First-principles data

At the r²SCAN shifted to the HSE06 gap level, scheelite-type NaLaMo2O8 (space group I-4) shows an index of refraction at 589 nm for light polarized perpendicular to the c-axis of 2.12 and a refractive index n_c at 589 nm of 2.07. In experiments on NaLaMo2O8 (I41/a), the refractive index is 1.97 (single crystal, approximate, 1-10% Nd-doped laser crystal). At the r²SCAN+rVV10 shifted to the HSE06 gap level, K3Pr2AcSe6 (space group C2/m) shows a refractive index along c* at a wavelength of 589 nm of 2.28, a refractive index along the b axis at 589 nm of 2.45 and a RI at 589 nm (along a) of 2.45. According to r²SCAN+rVV10 shifted to the HSE06 gap, Na6Si2Se7 (space group C2/c) has a refractive index at 589 nm in a direction 35° from the a axis of 2.22, a refractive index along the b axis at 589 nm of 2.23 and a n (λ = 589 nm, E at 20° to c) of 2.24. At the r²SCAN+rVV10 shifted to the HSE06 gap level, Tl6OSe2 (space group C2/m) shows a refractive index along the b axis at 589 nm of 3.90, a refractive index at 589 nm in a direction 31° from the a axis of 4.32 and a n (λ = 589 nm, E at 42° to c) of 4.86. At the r²SCAN+rVV10 shifted to the HSE06 gap level, BaSrGaGeN (space group P21/m) shows a n (λ = 589 nm, E at 7° to c) of 3.08, a refractive index along the b axis at 589 nm of 3.51 and a refractive index n for 589 nm light polarised nearly normal to the b–c plane of 3.44. At the r²SCAN shifted to the HSE06 gap level, Mg3Si9B36C (space group R3m) shows an index of refraction at 589 nm for light polarized perpendicular to the c-axis of 3.29 and a refractive index n_c at 589 nm of 3.16. At the r²SCAN shifted to the HSE06 gap level, BaRh(SO4)2 (space group P-1) shows a refractive index at 589 nm for light polarized at 41° to b of 1.71, a refractive index at 589 nm in a direction 18° from the a axis of 1.74 and a n (λ = 589 nm, E at 41° to c) of 1.77. At the r²SCAN+rVV10 shifted to the HSE06 gap level, the magnesium mercury telluride MgHg2Te3 (space group Cmc21) shows a RI at 589 nm (along a) of 3.25, a refractive index along the b axis at 589 nm of 3.27 and a refractive index n_c at 589 nm of 3.29. At the r²SCAN shifted to the HSE06 gap level, Eu(BF4)Cl (space group Pmn21) shows a RI at 589 nm (along a) of 1.60, a refractive index along the b axis at 589 nm of 1.59 and a refractive index n_c at 589 nm of 1.59. At the r²SCAN shifted to the HSE06 gap level, CsBa2(N3)5 (space group Pnma) shows a RI at 589 nm (along a) of 1.81, a refractive index along the b axis at 589 nm of 1.97 and a refractive index n_c at 589 nm of 1.84. According to r²SCAN shifted to the HSE06 gap, KY(TeO3)2 (space group Pnma) has a RI at 589 nm (along a) of 1.85, a refractive index along the b axis at 589 nm of 1.96 and a refractive index n_c at 589 nm of 1.90. At the r²SCAN+U shifted to the HSE06 gap level, the yttrium cobalt oxide Y2Co2O7 (space group R-3) shows an index of refraction at 589 nm for light polarized perpendicular to the c-axis of 3.46 and a refractive index n_c at 589 nm of 3.49. According to r²SCAN shifted to the HSE06 gap, Ca2Ta2O7 (calcium pyrotantalate) (space group P21) has a n (λ = 589 nm, E at 3° to c) of 2.03, a refractive index n for 589 nm light polarised nearly normal to the b–c plane of 2.03 and a refractive index along the b axis at 589 nm of 2.09. According to r²SCAN shifted to the HSE06 gap, the lead yttrium tantalum oxide Pb2YTaO6 (space group C2/m) has a refractive index along the b axis at 589 nm of 2.41, a n (λ = 589 nm, E at 22° to c) of 2.42 and a refractive index at 589 nm in a direction 13° from the a axis of 2.47. According to r²SCAN shifted to the HSE06 gap, Sc2(SO3)3 (space group P63/m) has an index of refraction at 589 nm for light polarized perpendicular to the c-axis of 1.71 and a refractive index n_c at 589 nm of 1.79. According to r²SCAN+rVV10 shifted to the HSE06 gap, As2Se5 (diarsenic pentaselenide) (space group Fdd2) has a RI at 589 nm (along a) of 3.02, a refractive index along the b axis at 589 nm of 2.83 and a refractive index n_c at 589 nm of 2.87. When As2Se5 (amorphous, glass) is measured, the refractive index is 2.653 (at 5000 nm).